Simulation summary

diamond-cubic Ge (Fd-3m, no. 227), Au_Ge, at the measured lattice, charge -2, spin 1/2, about Cs symmetry, nucleus: Au with 4 Ge at 2.42 to 2.45 Å, part of the defect, 2.45 Å from the atom with the most spin; DD-PBE0 on HSE06 geometries (remark: transition-metal guests' couplings missed their lab check; sensitive to the k-mesh; rough, as it's sensitive to the k-mesh; the orbital term is left out, and may be large); ¹⁹⁷Au isotropic hyperfine coupling constant -12.0 MHz; b(¹⁹⁷Au) (A∥ = A_iso + 2b) 12.7 MHz
diamond cubic Si (Fd-3m, no. 227), Au_Si–S_Si complex, charge +1, spin 1, about C3v symmetry, nucleus: Au with 3 Si at 2.40 Å and 1 S at 2.71 Å, part of the defect and with the most spin; HSE06 (remark: transition-metal guests' couplings missed their lab check; the ground state is unsure; the orbital term is left out, and may be large); ¹⁹⁷Au isotropic hyperfine coupling constant -54.0 MHz; b(¹⁹⁷Au) (A∥ = A_iso + 2b) -11.2 MHz
wurtzite AlN (P63mc, no. 186), Au_Al, charge 0, spin 1, about C1 symmetry, nucleus: Au with 4 N at 2.11 to 2.18 Å, part of the defect and with the most spin; PBEsol on HSE06 geometries (remark: transition-metal guests' couplings missed their lab check; the orbital term is left out, and may be large); ¹⁹⁷Au isotropic hyperfine coupling constant -41.7 MHz; b(¹⁹⁷Au) (A∥ = A_iso + 2b) -5.80 MHz